Calculated properties

1. NbOBr2 (C2), sheet, 1 layer: rVV10 cleavage energy 0.30 J m⁻²
2. AgSeO₃ (P2₁/m, no. 11), nanosheet, 1 monolayer: r2SCAN+rVV10 cleavage energy 0.62 J m⁻²
3. V₂S (P4/nmm, no. 129), nanosheet, thickness of 3 layers: rVV10 cleavage energy 0.65 J m⁻²
4. GeTiTe₃ (R3̄, no. 148), nanosheet, 1 monolayer: DFT-LDA (remark: doubtful) cleavage energy 0.26 J m⁻²
5. Pt₄S₅Te₃ (Pm, no. 6), nanosheet, thickness of 2 layers: rVV10 cleavage energy 0.62 J m⁻²
6. 4Ha-TaSe₂, nanosheet, thickness of 3 layers: r2SCAN+D3(BJ) cleavage energy 0.48 J m⁻²
7. beta-As₂Te₃, nanosheet, thickness of 3 layers: DFT-LDA cleavage energy 0.35 J m⁻²
8. ZrSeTe (P63mc), sheet, 2 layers: rVV10 cleavage energy 0.38 J m⁻²
9. Sr₂TeBr₂ (R3̄m, no. 166), nanosheet, 1 monolayer: optB88-vdW cleavage energy 0.22 J m⁻²
10. TiTe₂ (P6₃mc, no. 186), nanosheet, 1 monolayer: r2SCAN+D3(BJ)-ATM+SOC cleavage energy 0.32 J m⁻²
11. SnGeSb₄Te₈ (Pm, no. 6), nanosheet, thickness of 2 layers: rVV10 cleavage energy 0.48 J m⁻²
12. In₂Po₅ (C2/m, no. 12), nanosheet, thickness of 2 layers: PET-MAD-S 1.6+D3(BJ) (machine-learned potential) cleavage energy 0.42 J m⁻²
13. alpha-SnSe (Pnma), sheet, 2 layers: r2SCAN+rVV10 cleavage energy 0.51 J m⁻²
14. ScSe₅ (Cmcm, no. 63), nanosheet, thickness of 2 layers: rVV10 (remark: doubtful) cleavage energy 0.34 J m⁻²
15. Bi₂OS₂ (C2/m, no. 12), nanosheet, 1 monolayer: r2SCAN+D3(BJ) cleavage energy 0.45 J m⁻²
16. Hf₃Se₂ (I4/mmm, no. 139), nanosheet, 1 monolayer: r2SCAN+D3(BJ) cleavage energy 0.62 J m⁻²